{"formula": "CdHgSe2", "sg": "P4/mmm", "xc": "r2SCAN+SOC", "remark": "doubtful", "alloy formation enthalpy from the Fm3̄m parent compounds CdSe and HgSe [meV atom⁻¹]": 5.424}